Computed values

Compound & Theory & Ti-Br distance (reacting bond in the first reactant) [Å] & Ti-Br Mayer bond order (reacting bond in the first reactant) & Hirshfeld charge on the Ti in the first reactant [e] \\
\hline
gas-phase abstraction from TiBr4 by GeH3 to form TiBr3 and GeH3Br & ωB97X-D3(BJ) & 2.30 & 1.24 & 0.30 \\